{"formula": "CuMg2InS4", "sg": "No. 121", "xc": "r²SCAN", "average on-site force constant of Cu [N/m]": 50, "average on-site force constant of Mg [N/m]": 114, "average on-site force constant of In [N/m]": 161, "average on-site force constant of S [N/m]": 136}
{"formula": "AgZn2MnSe4", "sg": "No. 121", "xc": "r²SCAN", "average on-site force constant of Ag [N/m]": 60, "average on-site force constant of Zn [N/m]": 89, "average on-site force constant of Mn [N/m]": 117, "average on-site force constant of Se [N/m]": 117}
{"formula": "NiFeTeO6", "sg": "No. 102", "xc": "r²SCAN+U", "average on-site force constant of Ni [N/m]": 304, "average on-site force constant of Fe [N/m]": 241, "average on-site force constant of Te [N/m]": 581, "average on-site force constant of O [N/m]": 218}
{"formula": "perovskite TmCrO3", "xc": "r²SCAN+U", "average on-site force constant of Tm [N/m]": 239, "average on-site force constant of Cr [N/m]": 387, "average on-site force constant of O [N/m]": 219}
{"formula": "CaCr2O4", "sg": "No. 59", "xc": "r²SCAN+U", "average on-site force constant of Ca [N/m]": 138, "average on-site force constant of Cr [N/m]": 378, "average on-site force constant of O [N/m]": 221}
{"formula": "Ba2ZrVO6", "sg": "No. 139", "xc": "r²SCAN+U", "average on-site force constant of Ba [N/m]": 119, "average on-site force constant of Zr [N/m]": 327, "average on-site force constant of V [N/m]": 306, "average on-site force constant of O [N/m]": 158}
{"formula": "Sr2Ni(SeO3)2Cl2", "sg": "No. 14", "xc": "r²SCAN+U", "average on-site force constant of Sr [N/m]": 81, "average on-site force constant of Ni [N/m]": 159, "average on-site force constant of Se [N/m]": 564, "average on-site force constant of Cl [N/m]": 58, "average on-site force constant of O [N/m]": 227}
{"formula": "Tb4N2Se3", "sg": "C2/m", "xc": "r²SCAN", "average on-site force constant of Tb [N/m]": 181, "average on-site force constant of N [N/m]": 197, "average on-site force constant of Se [N/m]": 101}
{"formula": "rhombohedral Sb2Se3", "xc": "r²SCAN+rVV10", "average on-site force constant of Sb [N/m]": 78, "average on-site force constant of Se [N/m]": 67}
{"formula": "BaAuS6", "sg": "P-1", "xc": "r²SCAN+rVV10", "average on-site force constant of Ba [N/m]": 63, "average on-site force constant of Au [N/m]": 182, "average on-site force constant of S [N/m]": 140}
{"formula": "potassium jarosite (KFe3(SO4)2(OH)6)", "xc": "r²SCAN+U", "average on-site force constant of K [N/m]": 47, "average on-site force constant of Fe [N/m]": 271, "average on-site force constant of H [N/m]": 265, "average on-site force constant of S [N/m]": 1201, "average on-site force constant of O [N/m]": 373}
{"formula": "Ba2Si3O8", "sg": "No. 14", "xc": "r²SCAN", "average on-site force constant of Ba [N/m]": 91, "average on-site force constant of Si [N/m]": 762, "average on-site force constant of O [N/m]": 326}
{"formula": "Ga8BiAs7", "sg": "No. 216", "xc": "r²SCAN", "average on-site force constant of Ga [N/m]": 144, "average on-site force constant of Bi [N/m]": 190, "average on-site force constant of As [N/m]": 168}
{"formula": "RbLaO2", "sg": "No. 166", "xc": "r²SCAN", "average on-site force constant of Rb [N/m]": 40, "average on-site force constant of La [N/m]": 186, "average on-site force constant of O [N/m]": 87}
{"formula": "La2ZnO4", "sg": "No. 62", "xc": "r²SCAN", "average on-site force constant of La [N/m]": 191, "average on-site force constant of Zn [N/m]": 207, "average on-site force constant of O [N/m]": 144}
{"formula": "B-type Gd2Si2O7", "xc": "r²SCAN", "average on-site force constant of Gd [N/m]": 215, "average on-site force constant of Si [N/m]": 727, "average on-site force constant of O [N/m]": 294}